Computed values

Hf–O bond cleavage by HF in the hafnium silicate cluster model Hf(OSiH3)2(OH)-OSiH3 in aqueous solution, microsolvated by 3 extra waters, 1 mol/L etchant, metal binds the entering ligand first by r2SCAN-D4/SMD//B3LYP-D4 (remark: this method missed its lab check; includes the metal's uptake of water; the metal may hold too few waters; forms with a further bridge, which can be much lower, were left out) -> relative free energy of the product complex (PC) at 25 °C, with the sum of the isolated reactants set to zero -65.4 kJ/mol